At the DFT (r2SCAN) level, CoTeSe in P213 shows a formation energy from the elements of -0.23 eV atom⁻¹. According to DFT (r2SCAN), C2GdKO6 in R-3 has a volume per atom of 14.4 Å³ per atom. At the HSEsol level, defect chalcopyrite Al2CdS4 in I-4 shows a formation energy from the elements of -1.11 eV atom⁻¹. At the r²SCAN+rVV10 level, the (101) surface of AsCs3Ga2Se3 in Pnma (remark: about 0.5 eV more on a face of like energy) shows a semilocal IP of 2.86 eV and an electron affinity χ from a semilocal functional of 1.08 eV. According to r²SCAN+rVV10, CuF7Hf in P21 has a formation energy from the elements of -2.99 eV atom⁻¹. At the r²SCAN, with a whole hole level, NaCo3GeO8 in R-3m (element: O, hole: whole) (remark: may be 1 to 2 eV off in a magnet with no gap) shows a first inflection point of the O K-edge with a full core hole of 530.1 eV, an energy of the first absorption maximum at the oxygen K edge in the full-core-hole (FCH) approximation of 530.6 eV and an O K-edge XAS energy at maximum intensity, E_max (FCH) of 530.6 eV. According to hybrid DFT (HSE06), GeO10Sr4Ti2 in I4/mmm has a calculated minimum direct band gap of 3.85 eV, a calculated band gap including spin-orbit coupling of 3.34 eV, a density of 5.40 g/cc and an energy relative to competing phases of 47 meV/atom. At the DFT (r2SCAN) level, SnSiO3 in P2/c shows an EST (hole) of 0.61 eV and a depth of the in-gap state of the self-trapped hole of 1.46 eV. At the DFT (r2SCAN) level, the (111) surface of La7Nb in Fm-3m shows a r2SCAN molecular adsorption energy of CH4 of -0.11 eV. At the DFT (r2SCAN) level, Ca3Hf7C5O3N2 in P4/mmm shows a volume per atom of 12.6 Å³ per atom. At the r²SCAN+rVV10, without spin-orbit coupling, averaged at 300 K, over all directions level, GaRbSe2 in C2/c shows a mean hole effective mass mh* of 1.29 m₀. At the r²SCAN+U+rVV10 level, CuNa2O8S2 in P-1 shows a volume per atom of 12.7 Å³ per atom. At the DFT (r2SCAN) level, Ba10Cu3La2N6O6 in Immm shows a surface energy of the most stable facet and termination of 0.31 J/m^2 and an electron work function for the energetically most favorable surface orientation and termination of 1.66 eV. According to strained cells' stresses (r²SCAN+rVV10), rock-salt CaSe in Fm-3m (temperature: 300, carriers: holes, doping: 19) has a longitudinal elastic constant cl (input to AMSET) of 104 GPa. According to HSE06, of the electrons alone, at long wavelengths, Nd2O7Si2 in P-1 has a real part of the refractive index of 1.808 and a birefringence δ of 0.030. At the r²SCAN+rVV10 level, the (20-1) surface of ordered GaSb0.2As0.8 in P21 shows a surface formation energy of 0.70 J/m^2. According to DFT (r2SCAN), the (100) surface of Ca3Dy2Ge3O12 in Ia-3d (remark: may be polar) has a surface formation energy of 1.48 J/m^2. At the DFT (r2SCAN) level, the (170) surface of Mo2Tc2Ti3 in Cmcm shows a surface formation energy of 2.79 J/m^2. At the DFT (r2SCAN) level, BaMn3O4 in Cccm shows a formation energy from the elements of -1.97 eV atom⁻¹. According to HSE06 with spin-orbit coupling where it matters, averaged at 300 K, over all directions, Tl4In3AlS8 in P63/mmc has an average hole effective mass (HSE06) of 0.40 m₀. According to DFT (r2SCAN), CoFeN in P4mm has a formation energy from the elements of 0.05 eV atom⁻¹. At the RPBE level, the (11-2) surface of AuBaIn2KPt3Tl2 in Pm shows a RPBE E_ads(CO2, molecular) of -0.33 eV. At the DFT (r2SCAN) level, AgO3Sb in Pmma shows a calculated band gap of 0.44 eV. When AgO3Sb (phase not stated) is measured, the band gap is 2.58 eV. According to DFT (r2SCAN), the (100) surface of ZrWMn in Imma has a surface formation energy of 2.65 J/m^2. According to hybrid DFT (HSE06), GeO6Ti2 in Ibam has a volume per atom of 19.7 Å³ per atom. At the r²SCAN+rVV10 level, Sn9Te8 in P4/m shows a volume per atom of 33.4 Å³ per atom. At the r²SCAN+rVV10 level, BrGaI2V in Cmcm shows an electron DOS mass of 1.36 m₀, a hole DOS mass of 11.64 m₀, a minimum interband spacing to the next-higher band over near-edge electron states of 0.66 eV, a minimum directional electron effective mass of 0.56 m₀, a m*e along the heaviest axis of 10.77 m₀ and an energy separation between the CBM and the opposite-spin conduction band edge of 0.00 eV. According to DFT (r2SCAN), N5NaNb2Ti2 in C2/m has a volume per atom of 10.2 Å³ per atom. According to DFT (r2SCAN), the (301) surface of Ge3Ti4W in I4/mcm has a surface formation energy of 2.14 J/m^2. At the DFT (r2SCAN) level, Te3Tm2 in Fddd shows a modulus of rigidity of 25 GPa and a modulus of elasticity of 60 GPa. At the DD-r²SCANH level, forsterite (Mg2SiO4) in Pnma shows a bandgap difference (lowest direct − fundamental, DD-r2SCANH) of 0.00 eV. According to DFT (r2SCAN), Co9Ge in Cmmm has a site magnetic moment (max.) of 1.97 μB, a μ0M of 1.66 T, a magnitude of the spin polarisation P at the Fermi energy of 50 % and an energy gain of the FM state over the most stable alternative spin configuration of 91 meV per magnetic atom.